Task: estimate the DFT-LDA result for c-boron phosphide (+2.25% biaxial strain in the (001) plane, other dimensions held).
Answer: mean electronic relative permittivity 9.228
Experimentally, unstrained BP (zinc-blende, F-43m) has an electronic permittivity of 8.2.

Task: estimate the r2SCAN meta-GGA result for ordered Si0.5Ge0.5 (space group P-6m2, #187) (+1.6% biaxial strain in the (0001) plane) (remark: doubtful).
Answer: mean electronic relative permittivity 13.08

Q: What does GGA-PBE give for Ga3AlP2As2 (space group Cm, #8) (+0.75% uniaxial strain along [001]) (remark: doubtful)?
A: The mean electronic relative permittivity is 11.38 and the long-wavelength refractive index (mean over directions) is 3.373.

Task: estimate the PBE+U result for tetragonal PbTiO3 (space group P4mm).
Answer: mean electronic relative permittivity 6.692, long-wavelength refractive index (mean over directions) 2.587 and birefringence (extraordinary less ordinary index) -0.049
Experiment gives PbTiO3 (P4mm) an electronic permittivity of 7 (300 K) and a refractive index of 2.75 (tetragonal, at 589 nm).

Task: estimate the GGA-PBE result for sphalerite zinc telluride (remark: doubtful).
Answer: mean electronic relative permittivity 9.126
Experiment gives it an electronic permittivity of 7.3 (optical dielectric constant).

Task: estimate the AM05 result for Tl3Br2I (space group P-6m2) (+1% uniaxial strain along [0001], other dimensions held).
Answer: mean electronic relative permittivity 5.414 and long-wavelength refractive index (mean over directions) 2.327

Q: What does GGA-PBEsol give for Al3As2Sb (space group Imm2, #44) (+2% biaxial strain in the (001) plane, other dimensions held) (remark: doubtful)?
A: The mean electronic relative permittivity is 10.96.

Task: estimate the GGA-PBEsol result for titanium dioxide (space group P6222, #180) (+3% shear strain between [1-100] and [11-20]).
Answer: mean electronic relative permittivity 3.666 and long-wavelength refractive index (mean over directions) 1.915
In the lab, unstrained TiO2 (anatase, I41/amd) shows a refractive index of 2.55 (in air). In the lab, unstrained TiO2 (rutile, P42/mnm) shows an electronic permittivity of 7.37 (weighted mean over directions).

Q: What does DFT-LDA give for CuAu-ordered Ga0.5Al0.5As (space group P-4m2, #115) (+1% uniaxial strain along [001]) (remark: doubtful)?
A: The mean electronic relative permittivity is 11.53.

Task: estimate the GGA-PBEsol result for KO3Br (space group R3m, #160).
Answer: mean electronic relative permittivity 2.755, long-wavelength refractive index (mean over directions) 1.660 and birefringence (extraordinary less ordinary index) -0.139
Experiment gives KO3Br (R3m) a refractive index of 1.678 (trigonal, at 589 nm, in the basal plane).

Q: What does GGA-PBEsol give for YScInN3 (space group I4mm, #107) (remark: doubtful)?
A: The mean electronic relative permittivity is 10.70 and the long-wavelength refractive index (mean over directions) is 3.271.

Task: estimate the GGA-PBE result for wurtzite cadmium sulfide (at 3 GPa) (remark: doubtful).
Answer: mean electronic relative permittivity 6.065 and long-wavelength refractive index (mean over directions) 2.463
As measured, CdS (P63mc) at ambient pressure has a refractive index of 2.48 (at 630 nm). As measured, CdS (wurtzite, P63mc) at ambient pressure has an electronic permittivity of 5.4.

Q: What does DFT-LDA give for α-cristobalite-like carbon dioxide (space group P41212, #92) (-2.4% biaxial strain in the (001) plane)?
A: The mean electronic relative permittivity is 3.325, the long-wavelength refractive index (mean over directions) is 1.823 and the birefringence (extraordinary less ordinary index) is 0.033.
Experimentally, unstrained CO2 (cubic) has a refractive index of 1.4 (at 589 nm, solid CO2).

Task: estimate the GGA-PBE result for Ga3PAs2 (space group I-4m2, #119) (on the lattice of Al3PAs2) (remark: doubtful).
Answer: mean electronic relative permittivity 14.23 and long-wavelength refractive index (mean over directions) 3.773

Task: estimate the GGA-PBEsol result for cesium bromide (space group Fm-3m, #225) (on the lattice of RbBr).
Answer: mean electronic relative permittivity 2.918, long-wavelength refractive index (mean over directions) 1.708 and birefringence (extraordinary less ordinary index) 0.000
Experimentally, unstrained CsBr (Pm-3m) has an electronic permittivity of 2.78 and a refractive index of 1.667 (at 5000 nm).

Q: What does GGA-PBEsol give for C (space group Fd-3m)?
A: The mean electronic relative permittivity is 5.795, the long-wavelength refractive index (mean over directions) is 2.407 and the birefringence (extraordinary less ordinary index) is 0.000.
Measurements on C (Fd-3m) find an electronic permittivity of 5.7 (diamond, square of refractive index) and a refractive index of 2.42 (diamond, visible light). Measurements on C (graphite, P63/mmc) find a size of the birefringence of 0.5 (single crystal).

Task: estimate the GGA-PBEsol result for B1 sodium chloride.
Answer: mean electronic relative permittivity 2.569, long-wavelength refractive index (mean over directions) 1.603 and birefringence (extraordinary less ordinary index) 0.000
Measurements on NaCl (Fm-3m) find an electronic permittivity of 2.25 (table mostly at 300 K) and a refractive index of 1.5 (at 2500 nm).

Task: estimate the DFT-LDA result for BeO (space group P42/mnm).
Answer: mean electronic relative permittivity 3.022, long-wavelength refractive index (mean over directions) 1.738 and birefringence (extraordinary less ordinary index) -0.014
In experiments on BeO (P63mc), the electronic permittivity is 2.95 (square of refractive index), the refractive index is 1.718 (powder, fired at 1700 C) and the size of the birefringence is 0.014 (single crystal).

Q: What does DFT-LDA give for K3OCl (space group Pm-3m, #221) (remark: doubtful)?
A: The mean electronic relative permittivity is 2.966 and the long-wavelength refractive index (mean over directions) is 1.722.

Q: What does GGA-PBE give for LuScSi2O7 (space group C2, #5)?
A: The mean electronic relative permittivity is 3.416 and the long-wavelength refractive index (mean over directions) is 1.848.

Q: What does GGA-PBE give for rubidium auride (space group Pm-3m, #221) (+0.75% biaxial strain in the (001) plane)?
A: The mean electronic relative permittivity is 5.219.

Q: What does GGA-PBE give for ordered In0.5Al0.5N (space group P3m1, #156) (remark: doubtful)?
A: The mean electronic relative permittivity is 6.534 and the long-wavelength refractive index (mean over directions) is 2.556.

Task: estimate the r2SCAN meta-GGA result for AlN (space group F-43m).
Answer: mean electronic relative permittivity 4.257, long-wavelength refractive index (mean over directions) 2.063 and birefringence (extraordinary less ordinary index) 0.000
In the lab, it shows an electronic permittivity of 4.2 (zinc blende). In the lab, AlN (phase not stated) shows a refractive index of 2.2 (visible light).

Task: estimate the GGA-PBEsol result for PbSi5N8 (space group R-3m) (+3% biaxial strain in the (0001) plane) (remark: doubtful).
Answer: mean electronic relative permittivity 6.596